Simulation summary

Formula & Symmetry & Case & Theory & Electronic density of states near the Fermi level (within about 0.2 eV) [states/eV per atom] \\
\hline
δ′-Ti2N & I41/amd & (101) surface, 3.7 Å film & DFT-PBEsol & 1.341 \\